amorphous InGaZnO4 (cooled at 270 K/ps), In atom (bonded to 5 O; to 6 O without the defect; 2.49 Å from the defect) at an O vacancy holding one H (charge -1; as H on metal; the missing O was bonded to 2 In and 2 Ga; nearest metals Ga at 1.8 Å, Ga at 2.3 Å, In at 2.5 Å, Zn at 3.4 Å and In at 3.5 Å)
functional: r²SCAN
remark: not checked against measurements; a learned potential made the glass; the structure isn't a minimum in HSE06; it may ionize in a larger cell; metals trap two of the electrons, and in HSE06 such forms are almost never as stable as charge +1; includes a lasting rearrangement of the glass; without the cell's charged background, about 0.2 eV higher per unit of positive charge; with the core hole its sign may differ
initial-state In 1s binding-energy shift (relative to its element's mean in the defect-free film): 0.29 eV
initial-state In 1s binding-energy shift (relative to the same atom without the defect): -0.04 eV